Calculations on Be-doped CuGaSe2 (10^19 cm⁻³) grown at 530 °C with an anion share of 1 and a Cu share of 1 with r2SCAN yield an acceptor level of 0.0408 eV.
Calculations on MoNa2O4 (space group C2/c) with DFT (r2SCAN) yield a calculated band gap of 4.37 eV. When MoNa2O4 (Fd-3m) is measured, the optical gap is 4.57 eV (absorption edge from [F(R)hv]^2 plot, UV-Vis diffuse reflectance).
Calculations on Ge: germanium with 2 N and 1 Si added, in charge state +2, structure 439f58 with PBEsol yield an energy from the start of -0.88 eV.
Calculations on 10^19 cm⁻³ Nb-doped WSe2 from growth at 740 °C and anion share 0.7 with HSE06 defect energies with mass action (remark: in holes, at the solubility limit) yield a log10 of the doping limit per cm³ of 20.75.